InGaZnO4 (amorphous), O atom (neighbours Zn at 1.94 Å (which has 4 O), Zn at 2.04 Å (4 O), In at 2.16 Å (5 O), In at 2.17 Å (6 O); 3.98 Å from the defect) at an O vacancy (charge 0; the missing O was bonded to 1 In, 1 Ga and 1 Zn; nearest metals Zn at 1.6 Å, Ga at 1.9 Å, In at 1.9 Å, Ga at 2.6 Å and Ga at 3.0 Å), broadened by 1 eV, energy scale aligned to the experimental peak of ZnO by r2SCAN with half a core hole (remark: not checked against measurements; a learned potential made the glass) => σ_peak (O K-edge absorption, 1st of 3 peaks) 1.02 Mb, peak absorption cross section at the oxygen K edge (2nd peak out of 3) 0.98 Mb, O K-edge XANES peak cross-section (peak 3 of 3) 0.69 Mb
a-InZnO (In:Zn = 1:3), O atom (neighbours Zn at 1.93 Å (which has 4 O), Zn at 1.94 Å (4 O), Zn at 2.05 Å (4 O), In at 2.26 Å (5 O)), quenched structure 1, no defects, broadening of 1 eV, energy axis shifted so the ZnO peak matches experiment by r2SCAN with a full core hole (remark: not checked against measurements; a learned potential made the glass) => σ_peak (O K-edge absorption, 1st of 3 peaks) 1.07 Mb, peak absorption cross section at the oxygen K edge (2nd peak out of 3) 0.95 Mb, O K-edge XANES peak cross-section (peak 3 of 3) 0.56 Mb